Computed values

r2SCAN+rVV10 gives the etch step (*Si)3SiCl + HCl(g) → (*Si)2SiCl2 + *SiH (HCl breaking the Si-Si back bond) on Cl-terminated Si(111) with one Cl per top-layer Si atom (1.15 nm² slab cell) a zero-point correction to the adsorption energy before reaction of 0.02 eV.
r2SCAN+rVV10 gives the etch step (*O)3Si(SH) + HCl(g) → (*O)3SiCl + H2S(g) (HCl replacing SH) on SiO2(101) surface in the α-cristobalite phase with a silanol number of 4.9 OH/nm² (single silanols) (A_cell = 1.63 nm²) a ZPE correction to the reactant adsorption energy of 0.04 eV and a ZPE(separated products) − ZPE(separated reactants) of 0.00 eV.
r2SCAN+rVV10 predicts that the reaction O-Hf(NMe2)3* + O3 → O-Hf(NMe2)2(NMeCH2-OOOH)* (oxidant's insertion; following O-H* + Hf(NMe2)4 → O-Hf(NMe2)3* + HNMe2; the grafted Hf is bonded to two O of the surface) on hydroxylated monoclinic HfO2(-111) with 2.3×10¹⁴ cm⁻² terminal and 2.3×10¹⁴ cm⁻² bridging OH groups (in-plane supercell area 1.31 nm²) (remark: an electron probably moves on adsorption; its electronic state is in doubt; the surface has already gained unpaired spins) has a zero-point energy correction to the adsorption energy before reaction of 0.04 eV.
r2SCAN+rVV10 predicts that the etch step (*N)2(*NH)Si(NH2) + HF(g) → (*N)2(*NH)SiF + NH3(g) (HF replacing NH2) on a-Si3N4 with 4.3 NH2/nm² and 4.3 NH/nm² (surface Si with pre-reaction bonds to N of 1.71, 1.71, 1.81 and 1.85 Å, of which the 1.71 Å one breaks, lateral cell area 1.16 nm²) (remark: one patch of a glass that a learned potential made; one site of one small amorphous model; the surface is metastable, as it has a lower form) has a ZPE correction to the reactant adsorption energy of 0.1 eV.
r2SCAN+rVV10 predicts that the etch step NF3(g) → F (on 3 Cu) + NF2 (on 1 Cu) (NF3 breaking its N-F bond) on Cu (111) surface, no adsorbates (0.88 nm² slab cell) has a zero-point correction to the adsorption energy before reaction of 0.01 eV and a difference in zero-point vibrational energy between the product and the separated reactants of -0.05 eV.